DFT results

Ir(C₂H₄)(acac) adsorbate on Ir(211), acac: acetylacetonate
functional: rev-vdW-DF2
shortest Ir-Ir bond length at the adsorbate/surface interface: 2.58 Å
nearest surface Ir distance from adsorbate C: 2.13 Å
nearest surface Ir distance from adsorbate O: 1.99 Å
adsorbate Ir–C bond length: 2.10 Å
longest carbon-carbon bond length in the adsorbate: 1.51 Å
longest carbon-oxygen bond length in the adsorbate: 1.35 Å